r2SCAN meta-GGA gives the (100) surface of LuTaOs4Sn2 (P4/mmm) a surface energy γ of 2.14 J m-2.